Simulation summary

| Crystal | Symmetry | Case | Method | Remark | Result |
|---|---|---|---|---|---|
| Cd5SSeTe3 | Cm | - | Stillinger-Weber (force field) | - | mean atomic volume 31 Å3/atom |
| K2SrSnCl6 | R3 | Ba substituting for K (site 2 of 2), 1 in 6 | AM05 | - | total magnetization of the cell 1 Bohr magnetons; maximum spin magnetic moment on a single atom 0.750 Bohr magnetons |
| MgZnGaAl2 | I4mm | Hg substituting for Al, 1 in 10 | r2SCAN+SOC | - | energy of substitution 0.3 eV |
| Co4NiIn5 | P4/mmm | (110) surface plane, 6.5 Å thick layer | HSE06 hybrid DFT | - | calculated energy gap 0.0 eV |
| YAlSi | P31m | v_Si^{×} center (next to 3 Al and 6 Y), 27-atom host supercell, chemical potentials taken from the elemental phases | DFT-LDA | doubtful: it includes the strain energy of another functional's geometry | defect formation enthalpy ΔHf 2.4 eV |
| ordered MgS0.5Te0.5 | R3m | (11-20) surface plane, 12.8 Å thick layer | r2SCAN+D4+SOC | doubtful: it includes the strain energy of another functional's geometry | γ_surf 0.4 J m⁻² |
| In6GaAs7 | I-4m2 | Hg_In center (site 1 of 3), 1/12 substitution | r2SCAN+SOC | doubtful: it includes the strain energy of another functional's geometry | energy of substitution 1.4 eV |
| ZrSn2S6 | P-31m | isolated sheet, number of layers: 2 | GLLB-SC | doubtful | orientationally averaged effective hole mass (harmonic average) 0.633 m0 |